First-principles data

| Formula | Symmetry | Theory | Remark | Highest zone-center phonon frequency [cm⁻¹] |
|---|---|---|---|---|
| SrCaZn2F8 | I-4, #82 | r²SCAN | without LO-TO splitting | 479 |